1. Ag4Cu [P4/nmm, #129], (100)-oriented surface, film 7.1 angstroms in thickness: MEAM (force field) surface energy 0.99 J/m²